According to r2SCAN, hexagonal ZnAl12 (P6_3/m) has a net magnetization of 0.00 μB/atom. According to r2SCAN, monoclinic TaPt8Cu3 (C2/m) has a net magnetization of 0.00 μB/atom. According to PBEsol, monoclinic Cs2RbCuWSeS4 (P2_1/m) has a net magnetization of 0.00 μB/atom. At the r2SCAN level, trigonal Sc2TaC2Br (P-3m1) shows a net magnetization of 0.00 μB/atom. At the r2SCAN level, Sc2Co21B6 (Fm-3m) shows a net magnetization of 1.00 μB/atom. According to r2SCAN, tetragonal RaAl4 (I4/mmm) has a net magnetization of 0.00 μB/atom. According to r2SCAN, orthorhombic Tc3Ge5 (Pnna) has a net magnetization of 0.12 μB/atom. According to r2SCAN, Sc8B8N3Br (P3m1) has a net magnetization of 0.00 μB/atom. At the r²SCAN+rVV10 level, Tl(OH)F2 (C2) shows a net magnetization of 0.00 μB/atom. According to r²SCAN+U+rVV10, monoclinic Fe9Si12B3O40NH8 (Cm) (remark: the magnetic order is undecided) has a net magnetization of 0.49 μB/atom. At the HSE06 level, tetragonal YCrO4 (I4_1/amd) shows a net magnetization of 0.00 μB/atom. According to r2SCAN, monoclinic Cr3Te4 has a net magnetization of 1.43 μB/atom. When Cr3Te4 (C2/m) is measured, the saturation moment per atom is 0.986 μB (monoclinic).